Calculated properties

Crystal, Space group, experiment, Theory, Remark, Result
NaCdF3, R3c, -, r2SCAN, -, density 4.50 g/cm³; energy above competing phases 20 meV/atom; cohesive energy 3.61 eV/atom
RbSmCdTe3, Cmcm, -, PBE, 4f moments left out, net moment 0.00 μB/atom
CaLuMn4Si4, P4/mmm, -, r2SCAN, -, net moment 0.00 μB/atom
Cs3FeS3, C2/m, -, "the learned potential PET-OMATPES, at its own relaxed structure and not DFT's", -, "volume in a learned potential, at its own relaxed structure 35.37 Å³ per atom; formation energy in a learned potential, at its own relaxed structures -1.167 eV per atom; energy above rivals in a learned potential, at its own relaxed structures -44 meV per atom"
Sr3BiBO3, P6_3/mmc, -, PBE, -, density 5.00 g/cm³; energy above competing phases -40 meV/atom; cohesive energy 5.17 eV/atom
K2Li3AuO4, C2/m, -, r2SCAN, -, theoretical band gap 2.72 eV
AlRhSe3, Pna2_1, -, r2SCAN, -, volume 19.1 Å³/atom
EuAl2S4, Cccm, -, r2SCAN, -, density 3.43 g/cm³; energy above competing phases -70 meV/atom; cohesive energy 4.69 eV/atom
ZrSnS3, Pnma, -, r2SCAN+rVV10, -, energy to give off solid S 1.12 eV per atom; mass that the first step gives off as S 10.5 %
lanthanum gadolinium oxide (LaGdO3), P-3m1, -, r2SCAN, -, largest atomic moment 6.86 μB; magnetisation 0.00 T; lead of parallel spins over the best other order -3.4 meV per magnetic atom
TiNiAs, P-62m, -, r2SCAN, -, density 7.33 g/cm³; energy above competing phases 22 meV/atom; cohesive energy 4.87 eV/atom; states at Fermi level 0.17 per eV per atom
TbCuSn, P6_3mc, -, r2SCAN, -, density 8.77 g/cm³; energy above competing phases -78 meV/atom; states at Fermi level 0.12 per eV per atom
UCo3NiB, P6/mmm, -, r2SCAN, -, energy of formation -0.22 eV/atom
Co6Pt2H, P-3m1, -, r2SCAN, -, volume 10.9 Å³/atom
MgPb5, Cmcm, -, r2SCAN, -, density 9.25 g/cm³; energy above competing phases 43 meV/atom; cohesive energy 2.63 eV/atom; states at Fermi level 0.45 per eV per atom
Li5Mn2O2F8, P1, -, r2SCAN+U, -, volume 10.3 Å³/atom
La2GdN3, P-3m1, -, r2SCAN, -, net moment 1.17 μB/atom
Na2CdO2, Iba2, -, r2SCAN, -, density 4.24 g/cm³; energy above competing phases 48 meV/atom; cohesive energy 3.08 eV/atom
In2P2O7, R-3, -, r2SCAN+U, -, density 3.28 g/cm³; energy above competing phases 99 meV/atom
LiBaYSe3, Cmcm, -, r2SCAN+rVV10, -, net moment 0.00 μB/atom
Th3P4-type U3As4, -, -, r2SCAN, -, volume 22.8 Å³/atom
dimagnesium titanate (Mg2TiO4), Pbam, "Mg2TiO4 (Fd-3m): formation enthalpy -2164 kJ/mol, or -3.2046 eV/atom (298 K)", r2SCAN, -, energy of formation -3.10 eV/atom
CeNi2Si2, I4/mmm, -, PBE, -, energy of formation -0.81 eV/atom
TlYI4, Pbcn, -, r2SCAN, -, energy of formation -1.33 eV/atom